First-principles data

## I2 K1 Tl1 [R3m, no. 160]
r2SCAN results
enthalpy of formation: -1.32 eV/atom

## Al2 Te6 Zn3 [R3, no. 146]
r2SCAN results
remark: without LO-TO splitting
maximum zone-center phonon frequency (no LO-TO splitting): 315 cm⁻¹